RbLiMg5Zn2Te8 (space group Cm) by HSEsol -> formation energy -0.89 eV per atom
Rb5TaTl2As4 (space group Pnma) by a photodiode's simulation (drift-diffusion, with HSE06's gap and AMSET on r2SCAN's bands) -> η × f_3dB 0.00 GHz, photodiode quantum efficiency (QE) at 630 nm 0.00 %
BaSrPH (space group P21/c) by r2SCAN+rVV10 -> B0 36 GPa
MgHg3S4 (space group I-42m) by r2SCAN+rVV10 -> D_calc 6.33 g/cm3, E_compound − E_competing phases 53 meV per atom, E_coh 2.60 eV per atom
CdHfN2 (space group R-3m) by r2SCANh -> theoretical Eg 2.84 eV
Cu3O2 (space group Cmmm) by HSE06 -> net spin moment 0.00 μB per atom
rhombohedral neodymium aluminate by HSE06 (remark: 4f levels left out) -> theoretical Eg (direct) 5.78 eV, theoretical band-gap energy (incl. SOC) 5.70 eV
Pt2Ag5H4 (space group Cmmm), spin-orbit: if heavy by the bands' velocities (r2SCAN, with PBEsol's spin-orbit correction) -> ωp (r2SCAN + SOC correction, if any) 5.64 eV
Ni5Si3 (space group C2/c) by r²SCAN -> current spin polarisation (positive for majority spin) 0.00 %, ωp,min over all directions 3.45 eV, maximum plasma frequency over all directions 3.64 eV, ρλ product 14.1 10⁻¹⁶ Ω m², resistivity–mean free path product along the most favorable axis 13.5 10⁻¹⁶ Ω m², resistivity times electron mean free path along the axis where the product is largest 14.7 10⁻¹⁶ Ω m²
HfSnS3 (space group Cmc21) by r2SCAN+rVV10 -> formation energy -1.26 eV per atom
Li2NiIn2O5 (space group C2/c) by r²SCAN -> V/N 10.3 Å3/atom
Sr6Nb7O21 (space group R-3) by r2SCAN+rVV10 -> width of the transparency window above the lowest plasmon 2.57 eV, hyperbolic bandwidth 0.00 eV, CIELAB chroma 74, lightness L* 39, a* value 69, yellowness (b*) 27
NaSrP (space group P-62m) by r2SCAN+rVV10 -> formation energy -1.00 eV per atom
barium iodate (Ba(IO3)2) (space group C2) by r2SCAN+rVV10 -> formation energy -1.09 eV per atom [experiment: Ba(IO3)2 (C2/c): formation enthalpy = -997.5 kJ/mol, or -1.149 eV/atom (298 K)]
K2NaSb (space group F-43m) by r2SCAN+rVV10 -> V/N 32.4 Å3/atom
Mg2ScTaO6 (space group R3) by r2SCAN+U -> D_calc 5.58 g/cm3
V4NiB4 (space group C2/m) by r²SCAN -> formation energy -0.77 eV per atom
MnP-type platinum monogermanide (space group Pnma), (001) facet by r²SCAN -> work function 4.76 eV
Ga2Se3 (space group Cmc21) by r2SCAN with independent particles and HSE06's gap -> polarization anisotropy of the absorption onset 0.96 eV, high-frequency dielectric constant ε∞ in the independent-particle approximation 7.50, maximum theoretical power conversion efficiency (PCE) of a solar absorber layer 500 nm thick 23.8 %, optical absorption coefficient α at 589 nm 1.84 per μm [experiment: Ga2Se3 (phase not stated): electronic permittivity = 8.9]
BaLaMgTaN4 (space group P21/c) by DD-r2SCANH with spin-orbit coupling -> theoretical Eg 2.72 eV
GaAl4N5 (space group P3m1) by HSE06 -> theoretical Eg 4.37 eV
HfMo3O8 (space group P3m1) by HSE06 -> theoretical Eg (direct) 2.05 eV
sodium aurate (NaAuO2) (space group I41/amd) by HSE06 -> BTE-calculated a-axis lattice thermal conductivity κL at T = 300 K at the HSE06 level 3.34 W m-1 K-1, phononic thermal conductivity κph parallel to the crystallographic b axis at 300 K from the BTE at the HSE06 level 3.34 W m-1 K-1, HSE06 κph(300 K) along the crystallographic c axis from the Peierls–Boltzmann equation 5.76 W m-1 K-1, phonon mean free path at which the normalized cumulative κL reaches 0.5 (BTE with HSE06, T = 300 K) 25.3 nm, average isotopically pure lattice thermal conductivity at 300 K (BTE, HSE06) 4.15 W m-1 K-1, relative contribution of four-phonon processes to the scattering of heat-carrying modes at 300 K, from the Boltzmann transport equation with HSE06 15.1 %
Na2PtH4 (space group I4/mmm) by HSE06 -> theoretical Eg (direct) 3.23 eV